formula	case	functional	remark	Hf 4f7/2 core-level binding energy (CLBE, from the surface's pre-adsorption vacuum level, aligned to one measured peak) [eV]
bare monoclinic HfO2(-111)	surface Hf atom (bonded to 6 O, and to O of the adsorbate; 0.9 Å below the adsorbate-free surface's top heavy atom; one of 3 alike) beside reacted dicobalt hexacarbonyl tert-butylacetylene (rearranged), coverage 0.76 per nm²	r²SCAN ΔSCF on r²SCAN+rVV10 geometries	its lab check passed, but had no case like this; its calibration, in a metal, may not carry over; other products may be lower; less sure, as electrons probably drifted into a level that the hole pulls down; less sure for a transition metal in a compound	21.72